Simulation summary

portlandite (slaked lime); r²SCANh; frequency of the highest optical mode at Γ with LO–TO splitting: 3866 cm^-1
cubic barium fluoride (space group Fm-3m, cubic); r²SCAN0; frequency of the highest optical mode at Γ with LO–TO splitting: 348 cm^-1; wavenumber of the LO mode at the zone centre: 348 cm^-1; vs measured: zone-centre LO phonon = 326 cm⁻¹ (fluorite, 298 K)
Li3NiCoMnO6 (space group C2, monoclinic); PBE0; frequency of the highest optical mode at Γ with LO–TO splitting: 717 cm^-1
double perovskite Ba2MgWO6 (space group Fm-3m); BLYP; frequency of the highest optical mode at Γ with LO–TO splitting: 753 cm^-1